Calculated properties

[HSE06] Cl_i in a-In-Ga-O (In:Ga = 3:1), for E_F at the CB minimum and ½Cl2 as the reservoir, at the position where Cl settles at charge -1 as chloride, with bond distances to In of 2.63, 2.72 and 2.84 Å (remark: a learned potential made the glass; not checked against measurements; one site in one model): formation energy of the defect in the -1 charge state = 0.11 eV
[HSE06 (relaxed in HSE06)] interstitial F in a non-crystalline In-Ga-Zn mixed oxide (In:Ga:Zn = 2:1:1 by moles of metal), at a site where it rests at charge -1 as a fluoride ion, with F bonded to In at 2.17 Å, Zn at 2.46 Å, In at 2.48 Å, In at 2.56 Å, Fermi level at the conduction band minimum, against ½F2 (remark: a learned potential made the glass; not checked against measurements; one site in one model): formation energy of the defect in the -1 charge state = -3.09 eV
[optB88-vdW//rev-vdW-DF2] Ru(dmbd)(CO)2 adsorbed on Ru(10-15), dmbd: 2,3-dimethylbutadiene (remark: the same calculation in rev-vdW-DF2 missed its lab check; a bond is so stretched that an adsorbate may be little more than its pieces): ΔE_form (ref. Ru(s), CH4(g), H2O(g), H2(g)) = 4.55 eV
[HISS] O_i in a-Ga2O3, site relaxing to a peroxide at q = 0, d(O–Ga) = 1.92, 2.08 Å on the first O and 1.89, 2.10 Å on the second, E_F = E_CBM, μ_O = ½E(O2) (remark: a learned potential made the glass; not checked against measurements, and a related check on crystals missed; a single hole may be bound too weakly; one site in one model): formation energy of the defect in the -1 charge state = -0.50 eV
[rev-vdW-DF2] CCHCHCHC(C)CC adsorbed on Mo(321) (remark: this method missed its lab check): ΔE_f [CH4(g)/H2(g) reference] = 6.86 eV
[HSE06] interstitial O2 in low-density a-InGaZnO4 (5.24 g/cm³), avg. of sites next to voids, E_C − E_F = 0, ref. O2(g) (remark: a learned potential made the glass; not checked against measurements, and a related check on crystals missed; without dispersion): formation energy of the defect in the 0 charge state = 0.11 eV, formation energy of the defect in the -1 charge state = -0.18 eV, formation energy of the defect in the -2 charge state = -0.54 eV
[RPBE] aluminum (space group Fm-3m), vacancy, larger supercell with 256 lattice sites (remark: the same calculation in r2SCAN missed its lab check on diffusion in compounds, but not in pure metals): formation energy = 0.62 eV
[HSE06] O-vacancy defect near the interface between GeO2 and Ge(001), depth 4.9 Å in a-GeO2 from interface 2, site with 2 Ge bonds, Fermi level at the Ge valence-band maximum, referenced to O2 molecules (remark: one site in one model; not checked against measurements): formation energy, charge state 0 = 3.36 eV, formation energy, charge state -1 = 4.52 eV, formation energy, charge state -2 = 4.78 eV
[DD-PBE0] F on O's site in amorphous In-Ga oxide (In:Ga = 2:1), at an O site originally bonded to Ga at 1.85 Å, In at 2.07 Å, In at 2.11 Å, Fermi level at the conduction band minimum, against ½F2 and ½O2 (remark: a learned potential made the glass; not checked against measurements; one site in one model; may include the glass's own relaxation): formation energy of the defect in the +1 charge state = -0.52 eV, formation energy of the defect in the -1 charge state = 1.15 eV
[HISS] chlorine incorporated in place of oxygen in an amorphous In-Zn-O network (In-to-Zn ratio of 1 to 2), O site whose first shell was Zn (1.92, 1.99, 2.08 Å) and In (2.10 Å), electron chemical potential at the CBM, atomic chemical potentials set by ½Cl2 and ½O2 (remark: a learned potential made the glass; not checked against measurements; one site in one model; the ion has left its site, so it's more like an interstitial near a neutral vacancy): formation energy of the defect in the -1 charge state = 4.22 eV
[rev-vdW-DF2] SiClN(CH3)2 adsorbed on Si-terminated tetragonal MoSi2(112) (remark: this method missed its lab check): formation energy against CH4(g), NH3(g), SiH4(g), HCl(g) and H2(g) = -0.53 eV
[HSE06] N on O's site in amorphous Ga-Zn oxide (Ga:Zn = 1:2), at an O site originally bonded to Ga at 1.83 Å, Ga at 1.85 Å, Zn at 1.99 Å, Fermi level at the conduction band minimum, against ½N2 and ½O2 (remark: a learned potential made the glass; not checked against measurements, and a related check on crystals missed; one site in one model): formation energy of the defect in the +1 charge state = 6.32 eV, formation energy of the defect in the -1 charge state = 3.25 eV
[r²SCAN+rVV10//rev-vdW-DF2] CH2CNHCH adsorbed on Co(0001) (remark: the same calculation in rev-vdW-DF2 missed its lab check): ΔE_f (vs. CH4(g), NH3(g), H2(g)) = 4.18 eV
[rev-vdW-DF2] Ta(NH3)F3 adsorbed on the nitrogen-terminated (10-11) face of epsilon-phase TaN (remark: this method missed its lab check): ΔE_form (ref. Ta(s), HF(g), NH3(g), H2(g)) = -6.60 eV
[HISS] N-vacancy defect near the interface between Si4O5N2 and Si(001), depth 2.1 Å in a-Si4O5N2 from interface 1, site with 3 Si bonds, Fermi level at the Si valence-band maximum, referenced to N2 molecules (remark: one site in one model; includes a wider rearrangement of the stack; not converged with the cell's size; not checked against measurements): formation energy, charge state -1 = 5.30 eV
[RPBE//rev-vdW-DF2] CH3CC on Co/Si-terminated CoSi(100) (remark: the same calculation in rev-vdW-DF2 missed its lab check): ΔE_f [CH4(g)/H2(g) reference] = 4.25 eV
[RPBE//rev-vdW-DF2] cyclo[CCH2CH2CHCHCH2CH2CH] adsorbed on Ir(111) precovered with 3.9 O per nm², simulation cell of 1.03 nm² in the surface plane (remark: the same calculation in rev-vdW-DF2 missed its lab check on clean surfaces): ΔE_f [CH4(g)/H2(g) reference] = 9.83 eV, ΔΔE_ads vs. clean surface (positive = weaker binding) = 0.46 eV
[rev-vdW-DF2] Ni(cyclo[C(CHCH3)CHCHCHCH])(EtCp) adsorbed on Al/Ni-terminated NiAl(110) (remark: this method missed its lab check): E_f [reference phases: Ni(s), CH4(g), H2(g)] = 14.01 eV
[optB88-vdW//rev-vdW-DF2] SiF2I adsorbed at the Si-terminated (011) face of MnP-structured RhSi, with axes b < a < c (remark: the same calculation in rev-vdW-DF2 missed its lab check; some starts fell apart, so it may be short-lived): formation energy w.r.t. HF(g) + SiH4(g) + HI(g) + H2(g) = -4.68 eV
[HSE06 (relaxed in HSE06)] Cl_i in a-In2O3, for E_F at the CB minimum and ½Cl2 as the reservoir, at the position where Cl settles at charge -1 as chloride, with bond distances to In of 2.58, 2.60 and 2.96 Å (remark: a learned potential made the glass; not checked against measurements; one site in one model): formation energy of the defect in the -1 charge state = -0.11 eV
[optB88-vdW//rev-vdW-DF2] Mo(NH)(OH)Cl2/β-Mo2N(001) (mixed Mo/N termination) (remark: the same calculation in rev-vdW-DF2 missed its lab check; the program warned about an electronic state): formation energy with Mo(s), HCl(g), NH3(g), H2O(g) and H2(g) as reference species = -5.43 eV
[r²SCAN+rVV10//rev-vdW-DF2] tmm adsorbed on Cu(111), tmm: trimethylenemethane (remark: the same calculation in rev-vdW-DF2 missed its lab check): ΔE_f [CH4(g)/H2(g) reference] = 4.17 eV
[HSE06] F_i in a-Ga-Zn-O (Ga:Zn = 1:5), fluoride site in the -1 state, F bound to 3 Zn (1.95, 2.02, 2.21 Å), E_F at the CB edge, vs. ½F2 (remark: a learned potential made the glass; not checked against measurements; one site in one model): formation energy of the defect in the -1 charge state = -3.88 eV
[RPBE//rev-vdW-DF2] H atom adsorbed on Rh(111) at a H precoverage of 10.2 nm⁻², simulation cell of 1.57 nm² in the surface plane (remark: the same calculation in rev-vdW-DF2 missed its lab check on clean surfaces): H2(g)-referenced formation energy = -0.33 eV
[RPBE//rev-vdW-DF2] CHCHCH on tetragonal WSi2(112) with Si termination (remark: the same calculation in rev-vdW-DF2 missed its lab check): ΔE_f [CH4(g)/H2(g) reference] = 3.92 eV
[HSE06] oxygen vacancy near the a-Al2O3/a-InGaZnO4 interface, 3.1 Å deep in a-Al2O3 from interface 2, bonded to 3 Al, for E_F at the valence band edge of a-InGaZnO4 and O2 molecules as the reservoir (remark: one site in one model; not converged with the cell's size; a lower structure may be missing; not checked against measurements): formation energy, charge state +2 = -2.13 eV
[DD-PBE0] interstitial O2 molecule in amorphous In-Ga-Zn oxide (In:Ga:Zn = 1:3:6), void-adjacent site where it sits as triplet O2 in charge state 0, neither O bonded to a metal, E_F at the CBM, relative to O2 gas (remark: a learned potential made the glass; not checked against measurements, and a related check on crystals missed; without dispersion; one site in one model): formation energy of the defect in the 0 charge state = 0.12 eV, formation energy of the defect in the -1 charge state = -0.93 eV, formation energy of the defect in the -2 charge state = -1.95 eV
[optB88-vdW//rev-vdW-DF2] CH3CNHCH2 adsorbed on Ni-terminated δ-Ni2Si(100) (axes b < a < c) (remark: the same calculation in rev-vdW-DF2 missed its lab check): ΔE_f (vs. CH4(g), NH3(g), H2(g)) = 2.63 eV
[r²SCAN+rVV10//rev-vdW-DF2] MoI2 adsorbed on Si-terminated Mo5Si3(110) (remark: the same calculation in rev-vdW-DF2 missed its lab check): E_f [reference phases: Mo(s), HI(g), H2(g)] = -3.82 eV
[r2SCAN] one N atom replacing one O atom in amorphous In-Ga-Zn oxide (In:Ga:Zn atomic ratio 2:1:2), O site originally coordinated by Zn (2.01 Å) and three In (2.08, 2.19, 2.24 Å), E_F at the CBM, referenced to ½N2 and ½O2 (remark: a learned potential made the glass; not checked against measurements, and a related check on crystals missed; a single hole may be bound too weakly; one site in one model): formation energy of the defect in the 0 charge state = 4.71 eV
[HSE06] Cl on O's site in amorphous In-Ga-Zn oxide (In:Ga:Zn = 3:1:1), at an O site originally bonded to Ga at 1.87 Å, In at 2.18 Å, In at 2.25 Å, In at 2.30 Å, Fermi level at the conduction band minimum, against ½Cl2 and ½O2 (remark: a learned potential made the glass; not checked against measurements; one site in one model): formation energy of the defect in the +1 charge state = 2.55 eV
[r2SCAN] O vacancy near the interface of a Hf0.5Zr0.5O2 and SiO2 bilayer on Si(001), Hf0.5Zr0.5O2 outermost, 2.6 Å into the amorphous SiO2 from interface 3, the second interface of SiO2 with Hf0.5Zr0.5O2, at a site bonded to 1 Hf + 1 Si, Fermi level at the VBM of Si, against O2 molecules (remark: one site in one model; not checked against measurements): formation energy, charge state +2 = 6.26 eV, formation energy, charge state +1 = 6.25 eV, formation energy, charge state 0 = 6.41 eV